InAlS3 in R3c | GGA-PBEsol | hole mass (harmonic mean over directions): 0.654 m_e | shear modulus (Hill average): 39.21 GPa | Young's modulus (Hill average): 102.4 GPa | elastic constant C11: 153.6 GPa | elastic constant C12: 72.58 GPa | elastic constant C13: 51.81 GPa
TaNbFe4Al2 in R-3m | GGA-PBE (remark: doubtful: the gap is so narrow that the bands may be inverted) | hole mass (harmonic mean over directions): 0.507 m_e